intermetallic Ni7Pt [Fm-3m] by DFT (r2SCAN) → absolute Raman efficiency of the dominant peak 0 ×10⁻⁹ per cm per sr, Raman scattering efficiency dS/dΩ summed over all modes 0 ×10⁻⁹ per cm per sr
infinite-layer SrFeO2 [P4/mmm] by r2SCAN+U → absolute Raman efficiency of the dominant peak 0 ×10⁻⁹ per cm per sr, Raman scattering efficiency dS/dΩ summed over all modes 0 ×10⁻⁹ per cm per sr
Ce3Ga [Pm-3m] by DFT (r2SCAN) → absolute Raman efficiency of the dominant peak 0 ×10⁻⁹ per cm per sr, Raman scattering efficiency dS/dΩ summed over all modes 0 ×10⁻⁹ per cm per sr
PbPo [Fm-3m] by r2SCAN+rVV10 and r2SCAN → absolute Raman efficiency of the dominant peak 0 ×10⁻⁹ per cm per sr, Raman scattering efficiency dS/dΩ summed over all modes 0 ×10⁻⁹ per cm per sr, average electronic permittivity ε_el 35.01
CsCl-type IrAl by DFT (r2SCAN) → absolute Raman efficiency of the dominant peak 0 ×10⁻⁹ per cm per sr, Raman scattering efficiency dS/dΩ summed over all modes 0 ×10⁻⁹ per cm per sr
ReO3-type AlF3 by DFT (r2SCAN) → absolute Raman efficiency of the dominant peak 0 ×10⁻⁹ per cm per sr, Raman scattering efficiency dS/dΩ summed over all modes 0 ×10⁻⁹ per cm per sr, average electronic permittivity ε_el 1.85
titanium aluminum carbide Ti3AlC4 [Pm-3m] by DFT (r2SCAN) → absolute Raman efficiency of the dominant peak 0 ×10⁻⁹ per cm per sr, Raman scattering efficiency dS/dΩ summed over all modes 0 ×10⁻⁹ per cm per sr
L12 ScIr3 [Pm-3m] by DFT (r2SCAN) → absolute Raman efficiency of the dominant peak 0 ×10⁻⁹ per cm per sr, Raman scattering efficiency dS/dΩ summed over all modes 0 ×10⁻⁹ per cm per sr
β′-CuZn by DFT (r2SCAN) → absolute Raman efficiency of the dominant peak 0 ×10⁻⁹ per cm per sr, Raman scattering efficiency dS/dΩ summed over all modes 0 ×10⁻⁹ per cm per sr
Sc3GaC [Pm-3m] by DFT (r2SCAN) → absolute Raman efficiency of the dominant peak 0 ×10⁻⁹ per cm per sr, Raman scattering efficiency dS/dΩ summed over all modes 0 ×10⁻⁹ per cm per sr
intermetallic PdIn [Pm-3m] by DFT (r2SCAN) → absolute Raman efficiency of the dominant peak 0 ×10⁻⁹ per cm per sr, Raman scattering efficiency dS/dΩ summed over all modes 0 ×10⁻⁹ per cm per sr
rock-salt BaSe [Fm-3m] by r2SCAN+rVV10 and r2SCAN → absolute Raman efficiency of the dominant peak 0 ×10⁻⁹ per cm per sr, Raman scattering efficiency dS/dΩ summed over all modes 0 ×10⁻⁹ per cm per sr, average electronic permittivity ε_el 4.80 [experiment: electronic permittivity 4.9 (rock-salt)]
cubic SrVO3 [Pm-3m] by r2SCAN+U → absolute Raman efficiency of the dominant peak 0 ×10⁻⁹ per cm per sr, Raman scattering efficiency dS/dΩ summed over all modes 0 ×10⁻⁹ per cm per sr
antiperovskite Co3SnC by DFT (r2SCAN) → absolute Raman efficiency of the dominant peak 0 ×10⁻⁹ per cm per sr, Raman scattering efficiency dS/dΩ summed over all modes 0 ×10⁻⁹ per cm per sr
L12 Mn3Ir [Pm-3m] by DFT (r2SCAN) → absolute Raman efficiency of the dominant peak 0 ×10⁻⁹ per cm per sr, Raman scattering efficiency dS/dΩ summed over all modes 0 ×10⁻⁹ per cm per sr
La3AlO [Pm-3m] by r2SCAN+rVV10 → absolute Raman efficiency of the dominant peak 0 ×10⁻⁹ per cm per sr, Raman scattering efficiency dS/dΩ summed over all modes 0 ×10⁻⁹ per cm per sr